Simulation summary

With RPBE, we obtain for a Ge dangling bond (backed by two Si and one Ge) near the interface of SiO2 on relaxed Si0.75Ge0.25(001) (0.9 Å into the Si0.75Ge0.25 from interface 1, total charge 0, reaction: Ge• + HCl → Ge-Cl + H) (remark: one path at one site in one model; the released atom ends up bonded, not free; an end point may not be fully relaxed; more than one step, with one saddle converged; not checked against measurements) a TS energy referenced to the separated reactants, neutral dangling bond and gas-phase HCl of 1.75 eV.

Calculations on interstitial Cl (Cl(i)) diffusion in hexagonal Ti2AlC in #194 with r2SCAN+rVV10 on rescaled r2SCAN geometries (remark: not checked against measurements; a lower path may have been missed) yield an activation energy for migration in the (001) plane neglecting zero-point energy of 1.13 eV and an E_m in the (001) plane (incl. r2SCAN ZPE) of 1.11 eV.

With r²SCAN, we obtain for an O atom (bonded to 2 Ga and 1 Zn; 3.74 Å from the defect) at interstitial H (charge -1; as a hydroxyl; nearest metals Zn at 2.5 Å, Ga at 2.5 Å, Zn at 2.6 Å, Ga at 2.7 Å and Zn at 2.8 Å) in amorphous gallium zinc oxide with an atomic Ga:Zn ratio of 1:2 (remark: such values missed their lab check; a learned potential made the glass; it may ionize in a larger cell; metals trap two of the electrons, and in HSE06 such forms are almost never as stable as charge +1) a ¹⁷O QCC (C_Q) of 5.74 MHz and a quadrupolar asymmetry of 0.68.

Calculations on an O vacancy in amorphous In-Zn oxide (In:Zn = 1:1) (162-atom sample no. 3) with HSE06 + transition-state theory with r2SCAN prefactors (remark: a learned potential made the glass; not checked against measurements; corrected for the glass's own relaxation) yield an activation energy for defect diffusion (charge +2, 100–400 °C) of 1.04 eV and a log D_0 (base 10, D_0 in cm²/s) from the Arrhenius relation D = D_0 exp(-E_a/kT), q = +2, 100 to 400 °C of -2.6.

With r2SCAN+rVV10, we obtain for CO/Si(111)-(2×2) adatom/rest-atom reconstruction (bare) (molecularly adsorbed at 0.65 per nm²) (remark: at best metastable, as a reacted form is lower in r2SCAN+rVV10) a slab deformation energy of 0.09 eV, a deformation energy of the adsorbate of 0.01 eV, an interaction energy of the deformed adsorbate and surface of -0.34 eV, a ΔE_c,nl on adsorption (nonlocal dispersion term) of -0.07 eV, a zero-point vibrational energy difference upon adsorption of 0.05 eV and an ω_max of the adsorbate (harmonic) of 2062 cm-1.

With ωB97M-V//ωB97X-D3(BJ), we obtain for the product adduct Ir(N(CH3)2)(CO)3···Al(N(CH3)2)2Cl of the gas-phase ligand exchange between IrCl(CO)3 and Al(N(CH3)2)3 (spin-zero state) (remark: not checked against measurements) a 298 K enthalpy referenced to the isolated reactants of -174.1 kJ/mol.

With TASK, we obtain for Cu on Si's site with added H near the interface of SiO2 on Si(001) (3.6 Å into the Si from interface 1) (remark: one site in one model; one charge is only metastable; not checked against measurements) an E_t − E_v (-1/-2), Si of 1.02 eV.

Calculations on an ordered monolayer of the phosphonic acid C12H24F3O3P (R-PO(OH)2 → RPO3H* + ½ H2, R = 12,12,12-trifluorododecyl) on Ta(110) (clean surface) (grafting density 3.26 molecules/nm², 1 per simulation cell) with optB88-vdW on rev-vdW-DF2 geometries (remark: this kind of calculation missed its lab check; such changes were mostly too negative; noisy by about 0.05 eV) yield a ΔΦ of -1.83 eV.

Calculations on randomly distributed Cu_Si substitutional defects in cubic NiSi2 in #225 (Si-site fraction 9%, overall site fraction 5.8/100) with r2SCAN on PBEsol geometries yield a density of states at the Fermi level of 0.18 states/(eV atom).

With r²SCAN, we obtain for an O atom (bonded to 1 Ga and 3 Zn; 3.66 Å from the defect) at interstitial H (charge -1; as a hydroxyl; nearest metals Zn at 2.5 Å, Zn at 2.5 Å, Zn at 2.8 Å, Zn at 2.9 Å and Ga at 3.0 Å) in amorphous Ga-Zn oxide (Ga:Zn = 1:5) (remark: such values missed their lab check; a learned potential made the glass; metals trap two of the electrons, and in HSE06 such forms are almost never as stable as charge +1; includes a lasting rearrangement of the glass) a ¹⁷O QCC (C_Q) of 2.09 MHz and a quadrupolar asymmetry of 0.55.

Calculations on interstitial H in amorphous In-Si oxide (In:Si = 14:1) (mean over samples) with r2SCAN + transition-state theory (remark: a learned potential made the glass; the activation energy is too high, to judge by measurements on In-Ga-Zn oxides) yield an activation energy for defect diffusion (charge +1, 100–400 °C) of 1.22 eV.

Calculations on an O atom (neighbours Ga at 1.83 Å (which has 4 O), In at 2.06 Å (5 O), In at 2.08 Å (6 O); 2.65 Å from the defect) at an O vacancy holding one H (charge -1; as H on metal; the missing O was bonded to 1 In, 1 Ga and 1 Zn; nearest metals Ga at 1.5 Å, Zn at 1.7 Å, In at 2.3 Å, Zn at 3.0 Å and Zn at 3.3 Å) in InGaZnO4 (amorphous, low density, 5.24 g/cm³) with r2SCAN ΔSCF (remark: not checked against measurements; a learned potential made the glass; it may ionize in a larger cell; metals trap two of the electrons, and in HSE06 such forms are almost never as stable as charge +1; without the cell's charged background, about 0.2 eV higher per unit of positive charge) yield an O 1s BE shift vs. mean O BE of the defect-free film of 0.09 eV.

With r2SCAN-D4//ωB97X-D3(BJ), we obtain for the gas-phase dissociative electron attachment e⁻ + Zr(vinyl)(NMe2)3 → Zr(NMe2)3 + C2H3⁻ (remark: not checked against measurements) a thermochemical threshold at 0 K of 2.84 eV.

With r2SCAN+rVV10, we obtain for the reaction BaI* + F* + HI(g) → BaI2* + HF(g) at a top Ba atom (originally bonded to 7 F) on (111) BaF2 (1.48 nm² slab cell) (remark: not checked against measurements; a state may be metastable) an energy of reaction for ligand uptake of -0.18 eV.

With r2SCAN-D4/SMD//B3LYP-D4, we obtain for the aqueous cleavage of the Si-Ge bond of SiH-Ge at a corner of a ten-atom cage cut from silicon and capped with H, as on a (111) face, with Si elsewhere (a cluster model of SiGe) by HF (3 further explicit waters, etchant at 1 mol/L, associative path) (remark: this method missed its lab check; the change with temperature is unreliable; rough, as its top isn't a saddle; ωB97M-V's barriers for Ge and SiGe are far above those from measured etch rates) a log₁₀(k_TST/s⁻¹) per bond (80 °C, [etchant] = 1 M) of -5.4.

With r2SCAN+rVV10, we obtain for orthorhombic Pca2₁ ZrO2 ((101) film, +3% biaxial strain, homogeneous switching with exchange of the polar and spacer layers) (remark: this method missed its lab check; real films switch at far lower fields) a theoretical intrinsic coercivity from the steepest slope of the polarization-reversal path, forward of 3.7 MV/cm and an intrinsic coercive field from the maximum slope of the switching path, backward of 3.6 MV/cm.

With harmonic transition-state theory on RPBE//rev-vdW-DF2, we obtain for the reaction Ru(EtCp)(dmpd)* → Ru(dmpd)* + (EtCp)* on Ru(0001) precovered with 1.3 dmpd per nm² (1.59 nm² cell, dmpd: 2,4-dimethylpentadienyl) (remark: the path may rise further; a lower path may have been missed; only an estimate, as no saddle converged; may be too fast, as any rise to the separated fragments isn't counted) a base-10 logarithm of the reaction probability per incident gas molecule at 300 °C, if not blocked by the layer of -37.6.

With r2SCAN+rVV10, we obtain for one H2O molecule in amorphous La2Si2O7 (at one cell's lowest site, centred 2.14 Å from the nearest atom of the undisturbed glass, closest contact H to O 1.52 Å, at rest) (remark: a learned potential made the glass; bonds of the glass change; for the intact gas, which may also react with the glass; a lower site may be missing) a total Bader charge of the molecule of -0.03 e, a largest bond distance within the molecule of 1.024 Å, a largest single-atom displacement of the glass network of 0.55 Å and an E_strain (glass) of 0.43 eV.

Calculations on 2H-stacked MoS2 (P63/mmc) in which chlorine substitutes for 1.56% of the sulfur atoms (impurity density 5.8×10²⁰ cm⁻³) (bulk layered crystal, periodic neutral dopants, undoped r2SCAN+rVV10 lattice, site symmetry m, no SOC) with TASK on r2SCAN+rVV10 geometries (remark: not checked against measurements; another form is close in energy, and other methods may prefer it) yield an energy of the conduction valley at K relative to the valley between Γ and K (undoped host) of -0.072 eV and a change on doping in the energy of the conduction valley at K relative to the valley between Γ and K of -0.004 eV.

Calculations on w-ZnO:Ca with Ca at 16.7% of cation sites (0 GPa, Zn40Ca8O48 quasirandom supercell, single configuration) with HSE06 on r2SCAN+rVV10 geometries (remark: this method missed its lab check) yield a calculated energy band gap (counting any defect levels) of 2.99 eV.

With rev-vdW-DF2//r2SCAN+rVV10, we obtain for the reaction H2S(g) → S(surface) + H2(g) on initially bare NiSi(010), in the setting Pnma, whose b is the shortest axis, after adsorbing 3.5 S per nm² (1.13 nm² cell) (remark: not checked against measurements; a rebuilt layer, which a real surface needn't reach; the starting surface has a lower form) a ΔE_r averaged over coverage from 0 to this value of -1.87 eV.

Calculations on H segregant at the N-terminated Ir(111)/WC-type TaN(0001) coincidence interface (interfacial solute density of one atom per 1.02 nm², 16:13 surface cells in coincidence at 13.9°, TaN side strained by 2.7% and 2.7%) with RPBE (remark: the same calculation in r2SCAN missed its lab check; an idealized interface, with no sites tried inside the TaN; the fracture surfaces are metastable) yield an effect of solute on work of separation, per solute atom, Rice-Wang (positive = cohesion-enhancing, negative = embrittling), TaN-side fracture surface carrying the solute of -0.53 eV.

With RPBE//r2SCAN+rVV10, we obtain for the reaction O-H* + Al2Me6 → O-Al2Me5* + CH4 (first ligand exchange) on hydroxylated α-Al2O3(0001) (15.3 bridging OH nm⁻²) (A_cell = 1.37 nm²) (remark: not checked against measurements; a bond of the adsorbed molecule has already changed; that state lies past the path's highest saddle) a reactant E_ad (negative for exothermic adsorption) of 0.18 eV.

Calculations on a Zn atom (bonded to 4 O; 3.43 Å from the defect) at interstitial H (charge +1; as a hydroxyl; nearest metals Ga at 2.4 Å, In at 2.5 Å, Zn at 2.6 Å, Zn at 2.7 Å and In at 3.2 Å) in amorphous oxide with a metal composition of In:Ga:Zn = 2:1:3 with HSE06 on r2SCAN geometries (remark: such values missed their lab check; a learned potential made the glass; includes a lasting rearrangement of the glass) yield a ⁶⁷Zn quadrupole coupling C_Q (eQV_zz/h) of 24.9 MHz.

With DD-r2SCAN, we obtain for v(Al)–Si(Al) in wurtzite AlN in #186 (total magnetic moment 1 μB for q = -1 and 0 μB for q = -2, metastable configuration at q = -1) (remark: such barriers missed their lab check, and real ones can be far lower) a classical e⁻ capture barrier (CCD curve crossing, q_initial = -1) of 2.23 eV, a Marcus barrier height for electron trapping at the defect with charge -1 of 2.28 eV and an E_b (Marcus), hole capture, q = -2 of 1.30 eV.

With r²SCAN, we obtain for a Ga atom (neighbours O at 1.81, 1.82 and 1.86 Å; nearest metal Ga at 2.85 Å; 1.98 Å from the defect) with the most spin in its sphere at an O vacancy with one H 3.4 Å away (charge 0; as H on metal; the missing O was bonded to 2 Ga and 1 Zn; the metals nearest to the vacant site are Ga at 1.3 Å, Ga at 2.0 Å, Zn at 2.6 Å, Zn at 3.1 Å and Zn at 3.4 Å) in amorphous oxide with a metal composition of In:Ga:Zn = 1:1:2 (remark: a learned potential made the glass; this form is never the stable one in HSE06) a site-projected s spin magnetisation (PAW sphere) of 0.057 electrons, a p contribution to the atom's net spin in its projector augmented-wave (PAW) sphere of 0.094 electrons and a d spin density integrated over the atom's PAW sphere of 0.012 electrons.

With DD-PBE0, we obtain for H interstitial in amorphous In-Sn-O (In:Sn = 5:1) (remark: a learned potential made the glass; not checked against measurements) a standard deviation across samples of the (+1/-1) charge transition level, using the most stable site for each charge state (hydride only for charge -1) of 0.12 eV.

With r2SCAN on HSE06 geometries, we obtain for H(i)–C(Si) in 3C-SiC in #216 (3C polytype, charge 0, spin 1/2, about C3v symmetry, nucleus: C with 1 C at 1.57 Å and 3 Si at 1.90 to 1.95 Å, 1.57 Å from the atom with the most spin, mean of 3 alike) a site spin magnetisation (Voronoi-cell integration) of 0.010 electrons.

Calculations on an O atom (bonded to 2 Si at 1.60 to 1.62 Å with an angle of 116°; 2.6 Å from the defect's centre; 4.1 Å into the amorphous Si2N2O from the other interface) at a Si dangling bond (backed by two N and one O) with added OH (charge 0; 3.9 Å into the amorphous Si2N2O from the interface) in a stack of Si2N2O on (001) silicon with PBEsol ΔSCF on HSE06 geometries (remark: atoms' shifts narrowly missed their lab check; one small model of the interface) yield an O 1s binding energy shift relative to the average inside the defect-free amorphous Si2N2O of 0.73 eV, an O 1s ΔBE (initial-state part, ref. mean BE inside a-Si2N2O without the defect) of 0.61 eV and a final-state contribution to the O 1s core-level shift relative to the mean line inside defect-free amorphous Si2N2O of 0.12 eV.

Calculations on the gas-phase dissociative electron attachment e⁻ + La(OEt)3 → La(OEt)2 + OEt⁻ with PBE0-D3(BJ)//ωB97X-D3(BJ) (remark: not checked against measurements) yield a thermochemical threshold at 0 K of 2.90 eV.

With transition-state theory on HSE06-D3(BJ)//r2SCAN+rVV10 with a CCSD(T) cluster correction, we obtain for the etch step (*N)3Si(NH2) + HCl(g) → (*N)2SiCl(NH2) + *NH (HCl breaking the Si-N back bond) on β-Si3N4(10-10) with 4.5 NH2 and 4.5 NH per nm² (1.32 nm² cell) (remark: r2SCAN+rVV10 missed its lab check on barriers; a higher saddle may lie on the way; the saddle covers only a later part of the step) a log10 of the rate of passage through the TS in s⁻¹ per free site from the gas-phase reactant at 1 Torr and 600 °C of -4.1.

With r2SCAN+rVV10//rev-vdW-DF2, we obtain for the reaction Ir(EtCp)(chd)* → Ir(EtCp)* + chd* on Ir(211) precovered with 7.7 NH per nm² (1.82 nm² cell, chd: 1,3-cyclohexadiene) (remark: the same calculation in rev-vdW-DF2 missed its lab check on clean surfaces' barriers; the barrier may be too high, as the path starts above the reactants' lowest state; it binds differently on the clean surface; the clean surface's value is doubtful) a TS energy shift, covered minus clean surface, gas-referenced of 3.41 eV.